Simulation summary

amorphous InGaZnO4, Ga atom (neighbours O at 1.79, 1.87 and 1.96 Å; nearest metal Zn at 2.92 Å; 3.05 Å from the defect) with the most spin in its sphere at an O vacancy holding one H (charge 0; as H on metal; the missing O was bonded to 3 In and 1 Zn; nearest metals Zn at 1.8 Å, In at 2.2 Å, In at 2.4 Å, In at 2.6 Å and Zn at 3.0 Å) / r2SCAN meta-GGA (remark: not checked against measurements; a learned potential made the glass; it may ionize in a larger cell; this method's Ga and In couplings were 30 to 70% too small in two measured radicals; the isotropic part lacks core polarization; this form is never the stable one in HSE06) / ⁶⁹Ga isotropic hyperfine coupling constant: 2559 MHz / principal ⁶⁹Ga hyperfine coupling constant of smallest magnitude: 2489 MHz / ⁶⁹Ga hyperfine tensor eigenvalue of second-largest magnitude: 2491 MHz / largest-magnitude principal component of the gallium-69 hyperfine interaction: 2698 MHz
an extra S atom in amorphous TaN, in one cell, at the highest saddle of the easiest endless path, with nearby atoms N 1.61, Ta 2.33, Ta 2.34, Ta 2.80 Å away / r2SCAN meta-GGA (remark: a learned potential made the glass) / AIM charge of S: -0.09 e / estimated partial volume per S atom: 19.9 Å³ / largest displacement magnitude among host atoms (on Ta): 1.43 angstrom
diamond-cubic Ge, complex formed by the hydrogen interstitial and a vacancy (Hᵢ–V_Ge), at the measured lattice, charge -2, spin 1/2, about Cs symmetry, nucleus: Ge with 4 Ge at 2.46 to 2.52 Å, 4.47 Å from the atom with the most spin, mean of 2 alike / r²SCAN on HSE06 geometries (remark: probably depends on the cell's size; sensitive to the k-mesh) / net unpaired spin inside the atomic Voronoi polyhedron: 0.014 electrons
zinc blende BP, scandium-for-boron substitution (Sc_B) / G₀W₀@r²SCAN + r²SCAN relaxation energies (remark: not converged with the cell's size; less sure for a partly filled d or f shell; not checked against measurements) / (+2/+1) thermodynamic transition level above the valence band edge: 0.31 eV
P42/nmc tetragonal Hf₀.₇₅Zr₀.₂₅O₂, Ca on 3.12% of cation sites, compensating O vacancies on 1.56% of O sites, fully relaxed, single Hf₂₃Zr₈CaO₆₃ SQS / HSE06 hybrid DFT (remark: not checked against measurements) / one third of the trace of the optical dielectric tensor: 4.47
the gas-phase protolysis Mo(OH)3Cl2 + H2O → Mo(OH)4Cl + HCl / transition-state theory with Eckart tunneling on CCSD(T)//ωB97X-D3(BJ) (remark: the same calculation in ωB97M-V missed its lab check on rates; its basis overbinds saddles with such heavy atoms, so the barrier is probably too low) / log10 of the high-pressure-limit rate constant (cm³ molecule⁻¹ s⁻¹) at 100 °C: -17.1 / log10 of the high-pressure-limit rate constant (cm³ molecule⁻¹ s⁻¹) at 200 °C: -16.4 / log10 of the high-pressure-limit rate constant (cm³ molecule⁻¹ s⁻¹) at 300 °C: -15.9 / log10 of the high-pressure-limit rate constant (cm³ molecule⁻¹ s⁻¹) at 400 °C: -15.6
anatase TiO₂ [#141], zinc-for-titanium substitution (Zn_Ti), total magnetic moment 1 μB for q = +1 and 0 μB for q = 0 / r2SCAN meta-GGA (remark: the same atoms are lower as another defect; the host also self-traps holes; such energies were too low in their lab check) / E_opt (vertical), hole photoionization to the valence band from charge +1: 1.41 eV
a bilayer of H-WSeTe (Se-W-Te from the bottom) sliding from AbA BcB to AbA CaC stacking, sites lettered from the bottom, anions in capitals / optB86b-vdW (remark: not checked against measurements) / lattice parameter fixed to that of the isolated monolayer: 3.410 angstrom / change in the electrostatic potential rise from the vacuum below to the vacuum above: 104.4 mV / switchable vertical polarization in 2D (half the absolute difference in areal dipole density between the two states): 0.462 pC/m
α-quartz SiO2(0001) with 9.7 geminal silanols per nm², then modified (OH replaced by Cl: 9.7 per nm²), recoil ejection of SiCl3 from the surface, kick along the outward normal to the group SiCl3 as a whole, which has 1 Si-O bond to the surface and whose Si lies 1.94 Å below the highest atom, 1.44 nm² cell at 0 K, one trajectory after a recoil of 15.58 eV / r²SCAN molecular dynamics / net spin moment inside the atomic spheres of the SiCl₃ at 12.5 fs: 0.00 μ_B / net spin moment inside the atomic spheres of the SiCl₃ at 24.04 fs: 0.00 μ_B / net spin moment inside the atomic spheres of the SiCl₃ at 36.37 fs: 0.00 μ_B / net spin moment inside the atomic spheres of the SiCl₃ at 52.99 fs: 0.00 μ_B / net spin moment inside the atomic spheres of the SiCl₃ at 72.79 fs: 0.00 μ_B / net spin moment inside the atomic spheres of the SiCl₃ at 111.79 fs: 0.00 μ_B
amorphous In-Zn mixed oxide with a molar In-to-Zn ratio of 1:5, In atom (bonded to 4 O and 2 H; to 5 O without the defect; 1.92 Å from the defect) at an O vacancy holding two H (charge 0; as two H on metals; the missing O was bonded to 2 In and 2 Zn; nearest metals Zn at 1.9 Å, In at 2.2 Å, In at 2.5 Å, Zn at 2.7 Å and Zn at 3.6 Å) / r2SCAN meta-GGA (remark: such values missed their lab check, which had only other elements; a learned potential made the glass) / ¹¹⁵In quadrupole coupling C_Q (eQV_zz/h): 215 MHz / quadrupole asymmetry parameter η: 0.53
SiH₃Cl adsorbed on Si-terminated tetragonal MoSi₂(112) precovered with 2.4 (CH₃)₃CN per nm², 1.65 nm² of surface per periodic cell / rev-vdW-DF2 / Si–H bond length in the adsorbate: 1.49 angstrom / Si–Cl bond length in the adsorbate: 2.08 angstrom
(1̄11) face of monoclinic-phase HfO₂ hydroxylated to 2.3 terminal and 2.3 bridging OH nm⁻² with 2.3 coadsorbed H₂O nm⁻², surface Hf atom (bonded to 6 O, and to F of the adsorbate; 2.4 Å below the adsorbate-free surface's top heavy atom) beside reacted HF (split into F (on Hf) and H (on O)), surface concentration Γ = 0.76 nm⁻² / r²SCAN on r²SCAN+rVV10 geometries (remark: other products may be lower) / ground-state partial charge on Hf from Bader analysis: 2.67 e / Bader charge of Hf with the core hole (hole charge included): 2.82 e
rutile SnO₂ [#136], complex formed by a niobium-for-tin substitution and an aluminum-for-tin substitution (Nb_Sn–Al_Sn), Q = +1, S = 1/2, point group ~Cs / DD-PBE0 on HSE06 geometries / total net spin on aluminum atoms: -0.01 electrons / total net spin on niobium atoms: 0.00 electrons / total net spin on oxygen atoms: 1.02 electrons / total net spin on tin atoms: -0.01 electrons
cubic Pt [#225], freestanding 0.68-nm-thick (111)-oriented thin film, slab of 3 atomic layers, ordered Cl adlayer (7.5 atoms/nm²) on the top surface, 300 K, transport along [12̄1] / RPBE on rescaled PBEsol geometries (remark: not checked against measurements; the adsorbed atoms are so close that they probably repel and overlap) / conductance per unit width in the ballistic limit (Fermi energy shifted by -0.2 eV): 13.3 G₀/nm / conductance per unit width in the ballistic limit (Fermi energy shifted by -0.1 eV): 13.9 G₀/nm / conductance per unit width in the ballistic limit (Fermi energy shifted by +0.1 eV): 12.2 G₀/nm / conductance per unit width in the ballistic limit (Fermi energy shifted by +0.2 eV): 10.9 G₀/nm
3C-SiC [F-43m], interstitial C, net spin 1 μB at charge +1 and 2 μB at charge 0 / HISS + one-dimensional multiphonon theory with HSE06 coupling (remark: a lower electronic state was found; the spin is unsure; from an extrapolated curve; other routes probably dominate; such values missed their lab check badly, and real capture can be far faster) / σp(T = 300 K) for direct multiphonon capture of a hole at a defect of charge 0: 2.3e-20 cm²
monoclinic ZrO₂ [#14], silver-for-zirconium substitution (Ag_Zr), total magnetic moment 1 μB for q = -2 and 0 μB for q = -3 / HSE06 + one-dimensional multiphonon theory (remark: such values missed their lab check badly, and real capture can be far faster) / σn (direct multiphonon, 300 K, q = -2): 2.2e-23 cm² / σn (direct multiphonon, 450 K, q = -2): 4.1e-22 cm² / electron capture coefficient Cn at 300 K by direct multiphonon capture, initial charge state -2: 1.5e-16 cm³/s / thermal activation energy of σn near 300 K, electron capture at q = -2: 0.18 eV